First-principles data

Task: estimate the r2SCAN meta-GGA result for GaGeP [Pmn21].
Answer: holes' distance to the next band at their edge 0.44 eV, electrons' least distance to the next band, among the states near their edge 0.00 eV, holes' least distance to the next band, among the states near their edge 0.36 eV, distance from the electrons' edge to the other spin's 0.00 eV, distance from the holes' edge to the other spin's 0.00 eV and mean mass of the heavier carrier 0.25 mₑ

Task: estimate the r2SCAN+rVV10 result for Bi3O2SCl3 [P4mm].
Answer: holes' distance to the next band at their edge 1.37 eV, electrons' least distance to the next band, among the states near their edge 0.34 eV, holes' least distance to the next band, among the states near their edge 1.23 eV and mean mass of the heavier carrier 0.29 mₑ

Task: estimate the r2SCAN meta-GGA result for Ga3Ge4P3 [Imm2].
Answer: holes' distance to the next band at their edge 0.21 eV, electrons' least distance to the next band, among the states near their edge 0.11 eV, holes' least distance to the next band, among the states near their edge 0.16 eV, distance from the electrons' edge to the other spin's 0.00 eV, distance from the holes' edge to the other spin's 0.00 eV and mean mass of the heavier carrier 0.23 mₑ

Task: estimate the r2SCAN+rVV10 result for MnPSe3 [R-3].
Answer: holes' distance to the next band at their edge 0.44 eV, electrons' least distance to the next band, among the states near their edge 0.36 eV and holes' least distance to the next band, among the states near their edge 0.00 eV

Task: estimate the r2SCAN+rVV10 result for BaIn2Br4 [Pmmn].
Answer: holes' distance to the next band at their edge 0.06 eV, electrons' least distance to the next band, among the states near their edge 0.35 eV, holes' least distance to the next band, among the states near their edge 0.00 eV and mean hole mass within the layers 0.32 mₑ

Task: estimate the r2SCAN meta-GGA result for BaIn2W2O8 [R-3m].
Answer: holes' distance to the next band at their edge 2.88 eV, electrons' least distance to the next band, among the states near their edge 0.69 eV and holes' least distance to the next band, among the states near their edge 2.75 eV

Q: What does r2SCAN+rVV10 give for AgFeSe2 [P-4m2]?
A: The holes' distance to the next band at their edge is 0.65 eV, the electrons' least distance to the next band, among the states near their edge is 0.04 eV and the holes' least distance to the next band, among the states near their edge is 0.64 eV.

Q: What does r2SCAN meta-GGA give for ordered Sn0.5Si0.5N [Cmce]?
A: The holes' distance to the next band at their edge is 1.04 eV, the electrons' least distance to the next band, among the states near their edge is 0.95 eV, the holes' least distance to the next band, among the states near their edge is 0.79 eV, the distance from the electrons' edge to the other spin's is 0.00 eV and the distance from the holes' edge to the other spin's is 0.00 eV.

Q: What does a calculation of effective masses (r2SCAN on HSE06's structure, without spin-orbit coupling) give for Li5CdO3 [P21/m]?
A: The holes' distance to the next band at their edge is 0.70 eV, the electrons' least distance to the next band, among the states near their edge is 0.89 eV, the holes' least distance to the next band, among the states near their edge is 0.35 eV, the distance from the electrons' edge to the other spin's is 0.00 eV, the distance from the holes' edge to the other spin's is 0.00 eV and the mean mass of the heavier carrier in r2SCAN is 1.02 mₑ.

Task: estimate the r2SCAN meta-GGA result for infinite-layer SrFeO2.
Answer: holes' distance to the next band at their edge 0.89 eV, electrons' least distance to the next band, among the states near their edge 1.19 eV and holes' least distance to the next band, among the states near their edge 0.33 eV

Q: What does r2SCAN meta-GGA give for SrCaTiO4 [I4mm]?
A: The holes' distance to the next band at their edge is 0.31 eV, the electrons' least distance to the next band, among the states near their edge is 0.76 eV, the holes' least distance to the next band, among the states near their edge is 0.19 eV, the distance from the electrons' edge to the other spin's is 0.00 eV and the distance from the holes' edge to the other spin's is 0.00 eV.

Task: estimate the a calculation of effective masses (r2SCAN on HSE06's structure, without spin-orbit coupling) result for YSnSbO6 [P321].
Answer: holes' distance to the next band at their edge 0.09 eV and electrons' least distance to the next band, among the states near their edge 1.66 eV